Q: What does optB88-vdW//rev-vdW-DF2 give for AlClI$_2$* on Al-terminated D0₂₃ (tI16) ZrAl$_3$(110) (remark: the same calculation in rev-vdW-DF2 missed its lab check on binding energies; some starts fell apart, so it may be short-lived)?
A: The harmonic-oscillator adsorption free energy at 10 Pa, 200 °C is -1.11 eV, the harmonic-oscillator adsorption free energy at 10 Pa, 300 °C is -0.84 eV and the harmonic-oscillator adsorption free energy at 10 Pa, 400 °C is -0.57 eV.